PBE predicts that Mg4AlB (P6/mmm) has a calculated energy gap of 0.0 eV.